Simulation summary

* defect stannite cadmium indium telluride: r2SCAN+rVV10 hole mass (in the ab plane) 0.44 m_e, hole mass (along c) 0.58 m_e